Calculated properties

thermal ALD of ruthenium films on Ru(0001) from RuH₂(PF₃)₄, with (CH₃)₂NNH₂ as the second reactant (doses: 10 Pa for 2 s then 100 Pa for 10 s, with 5 s purges) was studied in a mean-field microkinetic model on r2SCAN+rVV10//rev-vdW-DF2 (worse than guessing on published processes) (remark: this model missed its lab check; unlimited, CVD-like growth from an endless supply of gas), where its net Ru growth per cycle (300 °C) equals 0.70 atoms/nm².
An O atom (bonded to 3 In at 2.03 to 2.11 Å) in amorphous In-Ga-Zn oxide (In:Ga:Zn = 3:2:1) (defect-free, quenched sample 8) was studied in HSE06 on r2SCAN geometries (remark: such values missed their lab check; a learned potential made the glass), where its quadrupole coupling C_Q of ¹⁷O equals 6.48 MHz.